the gas-phase abstraction Cu(Me-amd) + H → Cu(CH3NC(CH2)NCH3) + H2, Me-amd: N,N'-dimethylacetamidinate
functional: ωB97X-D3(BJ)
ΔSr(T = 298 K, P = 1 bar): 10.7 J/(mol K)
ΔZPE_rxn: -9.8 kJ/mol

gas-phase oxidative addition of HBr to PtCl2(CO) to form PtHBrCl2(CO)
functional: ωB97X-D3(BJ)
ΔSr(T = 298 K, P = 1 bar): -136.7 J/(mol K)
ΔZPE_rxn: 7.6 kJ/mol

ligand-exchange pathway from Ta(CH3O)5 + AlCl3 to Ta(CH3O)4Cl + Al(CH3O)Cl2 in the gas phase
functional: ωB97X-D3(BJ)
ΔSr(T = 298 K, P = 1 bar): 8.4 J/(mol K)
ΔZPE_rxn: 2.2 kJ/mol

the gas-phase ligand exchange ZrH2F2 + AlH3 → ZrH3F + AlH2F
functional: ωB97X-D3(BJ)
ΔSr(T = 298 K, P = 1 bar): 7.4 J/(mol K)
ΔZPE_rxn: 0.5 kJ/mol